{"formula": "Au1 Pd7 Se2", "sg": "I4/mmm", "xc": "r2SCAN meta-GGA", "energy of formation [eV per atom]": -0.13}
{"formula": "Br2 Ca1 Cl1 K1", "sg": "Cmcm", "xc": "r²SCAN + SOC", "valence spin splitting [meV]": 0.00, "valence spin splitting coefficient α [eV Å]": 0.00, "conduction spin splitting [meV]": 0.00, "conduction spin splitting coefficient α [eV Å]": 0.00}
{"formula": "Ca2 In1 Ir2", "sg": "C2/c", "xc": "r2SCAN meta-GGA", "volume [Å³ per atom]": 22.4}
{"formula": "In8 Pd6 Sc1", "sg": "R-3", "xc": "r2SCAN meta-GGA", "volume [Å³ per atom]": 20.0}
{"formula": "Eu2CdZnGe2", "sg": "P3m1", "xc": "r2SCAN meta-GGA", "magnetisation [T]": 1.15, "spin polarisation at Fermi level [%]": 96}
{"formula": "Ra2Pb3O8", "sg": "C2/m", "xc": "r²SCAN shifted to the HSE06 gap", "calculated onset above band gap [eV]": 0.55, "onset of direct absorption at 10 per μm [eV]": 3.40, "direct absorption at 589 nm [per μm]": 0.00, "efficiency of an ideal solar cell 0.5 μm thick by direct absorption [%]": 6.4}
{"formula": "Rb3LiMn2Br8", "sg": "P-3m1", "xc": "r²SCAN+U+rVV10", "electron mass (in the ab plane) [m_e]": 0.59, "electron mass (along c) [m_e]": 0.54}
{"formula": "Li3 Np3 Pa1 S8", "sg": "R-3m", "xc": "r2SCAN meta-GGA", "electron density of states mass [m_e]": 0.70, "effective density of conduction states at 300 K [per cm³]": 1.5e+19, "distance to the next conduction band of its spin [eV]": 0.07, "hole density of states mass [m_e]": 11, "effective density of valence states at 300 K [per cm³]": 9.5e+20, "distance to the next valence band of its spin [eV]": 0.47}